{"compound": "α-cristobalite SiO2(101) surface with 4.9 NH2/nm²", "system": "reaction N-H* + GaMe3 → N-GaMe2* + CH4 (first ligand exchange), in-plane supercell area of 1.63 nm²", "method": "transition-state theory on r²SCAN+rVV10", "remark": "this method missed its lab check on barriers; the surface is metastable, as it has a lower form", "lg(k/s⁻¹) for passage over the barrier from the adsorbed state at 400 °C": 3.3}